a regular In–O bond near the a-SiO₂/a-InGaZnO₄ interface (model 2) (0.2 Å into the amorphous SiO2 from interface 2, total charge 0, reaction: In-O + H2O → In-OH + H-O) was studied in r2SCAN + transition-state theory with a kT/h prefactor (remark: one path at one site in one model; the bonds that change differ from those named; not checked against measurements), where its log10 k_−1 (k_−1 in s⁻¹, reverse step, ZPE-corrected) at 125 °C equals 6.5 and its log10 k_−1 (k_−1 in s⁻¹, reverse step, ZPE-corrected) at 400 °C equals 9.4. gaseous TiCl3(OMe)⁻ (doublet, anion of: trichloro(methoxo)titanium) was studied in ωB97X-D3(BJ), where its Hirshfeld atomic charge of Ti equals 0.32 e, its least positive Hirshfeld partial charge among the chlorine atoms equals -0.36 e, its maximum Hirshfeld atomic charge q_max(Cl) equals -0.34 e, its methoxo ligand charge (Hirshfeld) equals -0.28 e, its Hirshfeld atomic spin population of titanium equals 0.90 and its minimum Cl atomic spin population (Hirshfeld) equals 0.01. the gas-phase dissociation InMe(nPr) → In(nPr) + CH3 was studied in B2GP-PLYP-D3(BJ)//ωB97X-D3(BJ) (remark: not checked against measurements), where its bond dissociation energy at 0 K equals 1.05 eV. Within HSE06, a substitutional silicon impurity at the hafnium site (Si(Hf)) in ordered Hf₀.₅Zr₀.₅O₂ [P-1] (an ordered alloy) (remark: the carriers may be the host's own; a charge may not be stable; the host's gap may be too narrow) is found to have a charge-state transition level (+4/+2) referenced to the VBM of 0.59 eV, a charge-state transition level (+4/+2) under the CBM of 4.86 eV, a charge-state transition level (+2/0) referenced to the VBM of 1.22 eV and a charge-state transition level (+2/0) under the CBM of 4.23 eV. A Zn atom (bonded to 3 O; to 4 O without the defect; 2.43 Å from the defect) at an O vacancy (charge 0; the missing O was bonded to 2 In and 2 Zn; nearest metals Zn at 1.6 Å, In at 1.9 Å, In at 2.2 Å, Zn at 2.4 Å and In at 3.5 Å) in non-crystalline In–Ga–Zn oxide with [In]:[Ga]:[Zn] = 2:1:1 was studied in HSE06 on r2SCAN geometries (remark: such values missed their lab check; a learned potential made the glass), where its ⁶⁷Zn quadrupolar coupling constant C_Q equals 56.7 MHz. Within optB88-vdW//r2SCAN+rVV10, the reaction Mo(NtBu)2(NMe2)2 → Mo(NtBu)(NMe2)2* + NtBu* (Mo(NtBu)2(NMe2)2 = bis(tert-butylimido)bis(dimethylamido)molybdenum) at a full inhibitor layer of ethanol (bound by EtOH → C2H5O* + ½ H2; 6.7 per nm²), less one molecule per cell, on bare W(110) (1.48 nm² cell) (remark: not checked against measurements; from a constrained structure, not a true saddle; its electronic state is in doubt; the reference layer relaxed to a lower form) is found to have a saddle-point energy relative to the isolated reactants of 5.01 eV, a reaction barrier from the adsorbed state of 6.06 eV and a shift of the transition-state energy by the inhibitor, inhibited less uninhibited surface, each at its best site of 9.51 eV. The O atom (of those within 4 Å) whose 1s level changes most at an O vacancy (charge 0) in amorphous InGaZnO4 was studied in r2SCAN with a full core hole (remark: such values missed their lab check; a learned potential made the glass; some sites may ionize in a larger cell; some sites include a lasting rearrangement of the glass), where its O K-edge absorption onset shift relative to the same atom without the defect, maximum over 64 sites equals 0.42 eV, its 1σ(ΔE_onset) for O K-edge absorption over 64 sites equals 0.35 eV, its average defect-induced shift in the oxygen K-edge absorption onset over the 3 sites with 2 Ga and 1 Zn bonded neighbours, each referenced to the same atom without the defect equals -0.29 eV, its average defect-induced shift in the oxygen K-edge absorption onset over the 6 sites with 1 Ga and 2 Zn bonded neighbours, each referenced to the same atom without the defect equals -0.16 eV, its average defect-induced shift in the oxygen K-edge absorption onset over the 6 sites with 2 In and 1 Ga bonded neighbours, each referenced to the same atom without the defect equals -0.25 eV and its shift of the onset of the O K-edge absorption (relative to the same atom without the defect, mean over the 8 sites where it's bonded to 2 In, 1 Ga and 1 Zn) equals -0.27 eV. an adlayer of NH on Si-terminated IrSi(011) (axes b < a < c) (1.57 nm² cell) was studied in r2SCAN+rVV10//rev-vdW-DF2 (remark: not checked against measurements; the surface itself rearranges; the thin slab's top layer has slid), where its average formation energy per adsorbed species at 13.3 per square nanometre, relative to NH₃ and H₂ in the gas phase equals 0.38 eV. A surface Si atom (bonded to 3 N, and to O of the adsorbate; 2.3 Å below the adsorbate-free surface's top heavy atom) beside reacted benzaldehyde (inserted into a surface Si-N bond) on a-Si₃N₄ with 4.3 NH₂/nm² and 4.3 NH/nm² (coverage 0.86 per nm²) was studied in r2SCAN ΔSCF on r2SCAN+rVV10 geometries (remark: its lab check passed, but had no case like this; one small patch, and a learned potential made the glass; the surface is metastable, as it has a lower form; other products may be lower), where its Si 2p3/2 XPS binding energy referred to the vacuum level of the surface before adsorption and calibrated to a single measured peak equals 105.45 eV, its Si 2p3/2 core-level shift with respect to the substrate line equals 0.22 eV, its Si 2p3/2 initial-state shift vs. the substrate line equals 0.02 eV and its screening component of the substrate-referenced silicon 2p3/2 binding-energy shift equals 0.20 eV. a neutral Be atom interacting with a neutral Xe atom in vacuum (lowest electronic state found, classical scattering by the repulsive part of the potential, by centre-of-mass energy) was studied in scalar-relativistic CCSD(T) (remark: not checked against measurements), where its σMT(E = 100 eV) equals 2.92 Å² and its σMT(E = 300 eV) equals 1.49 Å². Within ωB97M-V//ωB97X-D3(BJ), gaseous MnO(OH) (name: hydroxooxomanganese) (remark: spin-contaminated) is found to have a lowest-energy spin multiplicity of 5. Within r2SCAN+rVV10, the reaction SiCl3CH3(g) → SiCl2CH3* + Cl* (dissociative adsorption; SiCl2CH3 goes to the C atom and Cl to the Si atom) at an atom of a step's edge and a top atom bonded to it (bare Si and bare C) on otherwise H-passivated 4H-SiC(000-1) surface with bilayer-high steps (2.62 nm² cell) is found to have a length of the newly formed Si-C bond in the product of 1.87 Å and a length of the newly formed Cl-Si bond in the product of 2.12 Å. Within RPBE-D3//r2SCAN+rVV10, iPrOH adsorbed on α-quartz SiO2(0001) with 9.7 geminal silanols per nm² (coverage 0.70 per nm², intact) (remark: the same calculation in r2SCAN+rVV10 missed its lab check) is found to have an adsorbate binding energy Eb (more negative = stronger binding) of -0.60 eV. V₈N [P4₂/mnm] (r2SCAN structure) was studied in r2SCAN + Boltzmann transport with a constant mean free path (remark: not checked against measurements), where its [ρ(B) − ρ(0)]/ρ(0) (orbital, B ⊥ J, mean of three axes, Bλ = 100 T nm) equals 3.9 %, its [ρ(B) − ρ(0)]/ρ(0) (orbital, B ⊥ J, mean of three axes, Bλ = 1000 T nm) equals 73 %, its orbital Δρ/ρ (B ∥ I, three-axis average, Bℓ = 100 T nm) equals 1.6 % and its orbital Δρ/ρ (B ∥ I, three-axis average, Bℓ = 1000 T nm) equals 24 %. a neutral Nb atom interacting with a neutral Re atom in vacuum (lowest electronic state found, head-on collision, by centre-of-mass energy) was studied in scalar-relativistic Hartree-Fock (remark: not checked against measurements; lacks spin-orbit coupling, which matters here), where its classical turning point at 3 eV equals 1.890 Å, its classical turning point at 10 eV equals 1.618 Å, its classical turning point at 30 eV equals 1.397 Å and its classical turning point at 100 eV equals 1.161 Å. Within RPBE, near-interface trivalent silicon (two Si back bonds, one O back bond), Al₂O₃ on Si(001) (0.6 Å into the Si from interface 2, the lower (001) face of Si against Al2O3, total charge 0, reaction: Si• + H2 → Si-H + H) (remark: one path at one site in one model; the released atom ends up bonded, not free; the same calculation in HSE06 missed its lab check) is found to have a forward barrier height of 0.79 eV. SiH3(NMe2) adsorbed on hydroxylated β-Ga2O3(010), with 5.8 terminal OH and 5.8 bridging OH per nm² (coverage 0.73 per nm², intact) was studied in RPBE-D3//r2SCAN+rVV10 (remark: not checked against measurements), where its adsorbate binding energy Eb (more negative = stronger binding) equals -0.67 eV. the product complex of the gas-phase ligand exchange WF6 + Al(CH3)2Cl → WClF5 + Al(CH3)2F (singlet) was studied in ωB97M-V//ωB97X-D3(BJ) (remark: not checked against measurements), where its relative enthalpy ΔH at 298 K (isolated reactants taken as zero) equals -35.8 kJ/mol. Within r2SCAN ΔSCF on r2SCAN+rVV10 geometries, a surface Ti atom (bonded to 5 N, and to Cl of the adsorbate; 0.1 Å below the adsorbate-free surface's top heavy atom; one of 5 alike) beside intact adsorbed Si2Cl6 on bare TiN(100) (coverage 0.86 per nm²) (remark: its lab check passed, but had no case like this; partly dissociated, with a bond stretched by over 18%; its calibration, in a metal, may not carry over) is found to have a binding energy of the Ti 2p3/2 photoemission line (zero at the Fermi level, calibrated using one measured line) of 454.96 eV. Within DLPNO-CCSD(T)/CBS//B3LYP-D4 plus ωB97M-V/SMD solvation with no outer waters, the aqueous ligand substitution [AsO₂(OH)₂]⁻ + H₂O₂ → [AsO₂(HO₂)(OH)]⁻ + H₂O (ligand, in any protonation state: peroxide) (remark: not checked against measurements, and ωB97M-V/SMD's mean absolute error on binding constants is 8.1 log units) is found to have a log_10 K (25 °C) of -1.7. m-phase Hf₀.₅Zr₀.₅O₂ (P21/c) containing gallium at 12.5% and tantalum at 12.5% of all cations (stress-free, one quasi-random Hf12Zr12Ga4Ta4O64 cell) was studied in r2SCAN+rVV10, where its volumetric mass density equals 8.059 g/cc and its effective polar phonon frequency equals 336 cm-1. The tellurium-boron pair (Te(Si)–B(Si)) in diamond cubic silicon [Fd-3m] (charge +1, atom: B with 3 Si at 2.08 Å and 1 Te at 2.40 Å, part of the defect) was studied in r2SCAN ΔSCF (remark: such values missed their lab check, which had only other elements; one k-point can split like atoms by about 0.3 eV), where its B 1s core-level shift with respect to B_Si in the -1 charge state equals 1.51 eV, its initial-state contribution to the B 1s core-level shift relative to substitutional B on the Si site in charge state -1 equals 1.50 eV and its B 1s XPS shift due to final-state effects (referenced to boron substituting for silicon in the -1 charge state) equals 0.01 eV. Within r2SCAN, diffusion of interstitial lithium in theta-alumina (path: the lowest for long-range travel along one line, charge +1) (remark: not checked against measurements) is found to have a lowest principal value of the elastic dipole difference, saddle point minus orientation-averaged ground state (positive = expansive) of -2.4 eV, a middle eigenvalue of ΔP = P_saddle − ⟨P_ground state⟩, with ⟨ ⟩ the average over orientations (positive for lattice expansion) of -0.6 eV and a largest principal value of the saddle-point elastic dipole tensor relative to the orientationally averaged ground-state dipole tensor (positive for lattice expansion) of 5.2 eV. Within one-shot HSE06 on r2SCAN+rVV10 orbitals and geometries, a freestanding HfO₂ membrane with (011) faces and 8 cation layers, derived from the polar oIII polymorph (Pca2_1) (polar axis c, with 1 H2O taken up on each face and 1 × (H⁺ taken off on the positive face and H⁺ added on the negative face) per 37 Å² cell) (remark: not checked against measurements) is found to have a surface energy (mean of both faces, relative to the crystal and free H2O at 0 K) of 0.82 J m-2, an excess energy over the bulk monoclinic (P21/c) polymorph and free H₂O molecules at 0 K of 308.4 meV per cation and an energy of the parent bulk crystal relative to the bulk monoclinic (P21/c) phase of 71.9 meV per cation. Within rev-vdW-DF2, cyclo[CCH₂CH₂CHCHCH₂CHCH]* + O* → cyclo[CCCH₂CH₂CHCHCH₂CH]* + OH* on Rh(211) (remark: this method missed its lab check) is found to have a transition-state energy relative to the separately adsorbed reactants of 1.19 eV. the gas-phase dissociative ionization e⁻ + GeCl(OH)3 → Ge(OH)3 + Cl⁺ + 2 e⁻ was studied in B2GP-PLYP-D3(BJ)//ωB97X-D3(BJ) (remark: not checked against measurements), where its thermochemical threshold Eth(0 K) equals 16.98 eV. Within HSE06 on r2SCAN+rVV10 geometries, Ce-doped polar orthorhombic Hf₀.₅Zr₀.₅O₂ (Pca2₁) with Ce on 6.25% of cation sites ((111) film at +1% biaxial strain, one quasi-random Hf15Zr15Ce2O64 cell, lowest unconstrained path found for polarization reversal in 32 formula units) is found to have a theoretical energy gap (at the transition state) of 4.08 eV. Within detailed balance with unit sticking on rev-vdW-DF2, cyclo-[C(CH₂CH₃)CH₂CH₂CH₂CH] on Si-terminated CoSi₂(111) (remark: this method missed its lab check on binding energies) is found to have a common logarithm of the desorption rate coefficient k_des in s⁻¹ at 200 °C of 9.8, a common logarithm of the desorption rate coefficient k_des in s⁻¹ at 300 °C of 11.0 and a common logarithm of the desorption rate coefficient k_des in s⁻¹ at 400 °C of 11.7. The reaction [C6H5N]H* + HfCpCl3 → [C6H5N]Hf(C5H5)Cl2* + HCl (HfCpCl3 = trichloro(cyclopentadienyl)hafnium) at a full inhibitor layer of aniline (bound by aniline → C6H6N* + ½ H2; 1.9 per nm²) on bare Ru(0001) (1.57 nm² cell) was studied in optB88-vdW//r2SCAN+rVV10 (remark: not checked against measurements; a higher saddle may lie on the way; from a constrained structure, not a true saddle; the true top may be higher), where its saddle-point energy relative to the isolated reactants equals -0.42 eV and its reaction barrier from the adsorbed state equals 1.76 eV. an Ru atom dissolved interstitially in amorphous Zr₂Al₂O₇ (charge +2, mean over cells) was studied in r2SCAN (remark: not checked against measurements; a learned potential made the glass; a lower path may be missing), where its diffusion barrier for 10 Å of travel starting at the global-minimum site equals 3.57 eV. Within harmonic transition-state theory on optB88-vdW//rev-vdW-DF2, the reaction Mo(C6H6)* → Mo* + C6H6* on Si-terminated Mo3Si(110) (remark: the same calculation in rev-vdW-DF2 missed its lab check on barriers; a much lower path may exist; DFT didn't follow the whole path) is found to have a base-10 logarithm of the forward reaction rate constant in s⁻¹ at 200 °C of -14.0, a base-10 logarithm of the forward reaction rate constant in s⁻¹ at 300 °C of -9.5, a base-10 logarithm of the forward reaction rate constant in s⁻¹ at 400 °C of -6.4 and a common logarithm of the rate constant of the back reaction in s⁻¹ per site, at 300 °C and unit coverages of 3.4. gaseous Se(NH2)⁻ (singlet, anion of: amidoselenium) was studied in ωB97X-D3(BJ), where its distance between the selenium and nitrogen atoms equals 1.947 Å.